Calculated properties

Ge-doped t-Hf0.5Zr0.5O2 (P42/nmc, 3.12% Ge on cation sites), fully relaxed Zr16Hf15GeO64 supercell, one special quasi-random structure / r2SCAN+rVV10 (remark: not checked against measurements) / calculated band gap (counting any defect levels) 4.8 eV
tetragonal (P42/nmc) Hf0.5Zr0.5O2:Gd with Gd at a cation-site fraction of 6.25% and compensating V_O at an O-site fraction of 1.56%, coherent with the (001) plane of the polar phase at 0% biaxial strain, in its own most stable orientation, one SQS supercell (Hf15Zr15Gd2O63) / DFT (PBEsol) (remark: not checked against measurements; 4f levels left out) / calculated band gap (counting any defect levels) 4.1 eV
T-phase (P4mm) bulk BaTiO3, at -2.2% biaxial strain in its (001) plane / HSE06 on r2SCAN+rVV10 geometries (remark: not checked against measurements) / calculated band gap 3.4 eV
tetragonal (P42/nmc) Hf0.5Zr0.5O2:Co with Co at a cation-site fraction of 6.25% and compensating V_O at an O-site fraction of 3.12%, fully relaxed Hf15Zr15Co2O62 supercell, one special quasi-random structure / HSE06 hybrid DFT (remark: not checked against measurements; the tetragonal cell is distorted, and is tetragonal only on average) / calculated band gap (counting any defect levels) 4.8 eV
bilayer of H-WSTe (Te-W-S from the bottom) on MoSe2 in AbA BcB stacking, atomic planes listed from the bottom, A/B/C for anions, layers strained to share one in-plane unit cell / HSE06 on r2SCAN+rVV10 geometries (remark: not checked against measurements) / calculated band gap 0.8 eV
Hf0.5Zr0.5O2:In (Pca2₁, 18.8% cation-site substitution, 4.69% of O sites vacant for charge balance), fully relaxed Hf13Zr13In6O61 supercell, one special quasi-random structure / HSE06 hybrid DFT (remark: not checked against measurements; the polar phase is strongly distorted; a more distorted form of the stress-free polar phase is lower) / calculated band gap (counting any defect levels) 4.7 eV
wurtzite Zn0.67Mg0.33O with uncompensated vacancies on 6.25% of the O sites, stress-free, one quasi-random Zn32Mg16O45 cell / HSE06 hybrid DFT (remark: this method missed its lab check) / calculated band gap (counting any defect levels) 3.2 eV
tetragonal (P42/nmc) HfO2:Sr with Sr at a cation-site fraction of 6.25% and compensating V_O at an O-site fraction of 3.12%, coherent with the (001) plane of the polar phase at 0% biaxial strain, in its own most stable orientation, one SQS supercell (Hf30Sr2O62) / DFT-LDA (remark: not checked against measurements; the tetragonal cell is distorted, and is tetragonal only on average) / calculated band gap (counting any defect levels) 4.1 eV
180° domain wall on the (21-30) plane in wurtzite MgTe, IDB* inversion domain boundary, kinks every 2½ unit cells, wall step by motion of these kinks, biaxial strain of -3% normal to the c axis / r2SCAN+rVV10 (remark: not checked against measurements; small changes of the gap are unreliable) / calculated band gap (of a single domain, on the supercell's k-mesh) 3.1 eV / calculated band gap (with the walls, on the supercell's k-mesh) 3.1 eV / E_VBM − E_VBM(single domain) 0.00 eV / conduction band edge relative to a single domain's 0.04 eV
Cd-doped antipolar orthorhombic Pbca HfO2 with 9.38% Cd on the cation sites and 4.69% charge-compensating O vacancies on the O sites, fully relaxed Hf29Cd3O61 supercell, one special quasi-random structure / HSE06 on r2SCAN+rVV10 geometries (remark: not checked against measurements) / calculated band gap (counting any defect levels) 4.7 eV
Hf0.5Zr0.5O2:Ti (6.25 cat%) in the monoclinic P21/c phase, coherent with the (111) plane of the polar phase at -1% biaxial strain, in its own most stable orientation, one SQS supercell (Hf15Zr15Ti2O64) / HSE06 on r2SCAN+rVV10 geometries (remark: not checked against measurements; the monoclinic phase is strongly distorted) / calculated band gap (counting any defect levels) 5.0 eV
polar orthorhombic (Pca21) HfO2 with Sm on 18.8% of the cation sites and compensating vacancies on 4.69% of the O sites, stress-free, one quasi-random Hf26Sm6O61 cell / HSE06 hybrid DFT (remark: not checked against measurements; the polar phase is strongly distorted; 4f levels left out) / calculated band gap (counting any defect levels) 5.4 eV
a bilayer of α-In2Se3 (fourfold side down) on α-In2Se3 (fourfold side up) in AcBbA BcCaB stacking, at +4% biaxial strain, sites lettered from the bottom, anions in capitals / HSE06 on r2SCAN+rVV10 geometries (remark: not checked against measurements) / calculated band gap 1.1 eV
layered hexagonal (held flat) Zn0.67Mg0.33O with uncompensated vacancies on 2.08% of the O sites, fully relaxed Zn32Mg16O47 supercell, one special quasi-random structure / r2SCAN+rVV10 (remark: the same calculation in HSE06 missed its lab check) / calculated band gap (counting any defect levels) 1.7 eV
ferroelectric perovskite CdTiO3 [Pna21] / HSE06 on r2SCAN+rVV10 geometries / calculated band gap 4.0 eV [lab value: CdTiO3 (phase not stated): band gap 2.8 eV]
SrTiO3 (perovskite, 8 f.u. cell, 3 Ba in place of Sr), single stress-free SQS cell, Cm / DFT-LDA (remark: not checked against measurements) / calculated band gap 1.9 eV